Computed values

| Crystal | Case | Functional | Remark | Activation barrier from the adsorbed reactant [eV] |
|---|---|---|---|---|
| reaction Al(N(CH3)2)(acac)* → Al(N(CH3)2)* + acac* on Al/Cu-terminated η2-CuAl(001) (axes b < c < a) | acac: acetylacetonate | r²SCAN+rVV10//rev-vdW-DF2 | the same calculation in rev-vdW-DF2 missed its lab check | 2.11 |